DFT results

[r²SCAN] Cu2O (copper(I) oxide) (space group Fm-3m): net magnetic moment μ = 0.0 Bohr magnetons per atom
[r2SCAN, against HSE06's band edges] InAl3P4 (space group P-43m), iron atom occupying an aluminum lattice site: donor level below the CBM = 2.30 eV, acceptor level above the VBM = 1.34 eV, depth of the defect's deepest level from the nearer band edge = 1.07 eV, defect-related photoluminescence (PL) peak energy = 1.24 eV, classical barrier for nonradiative carrier capture = 3.75 eV
[PET-MAD, by classical dynamics at 300 K] Ca7Sn3O2 (space group Cmmm), temperature: 1200: αL(300 K) from MD with a universal MLIP = 17.8 ppm/°C
[r2SCAN+rVV10] Lu2Sn2O7 (space group Fd-3m): atomic volume = 12 Å³ per atom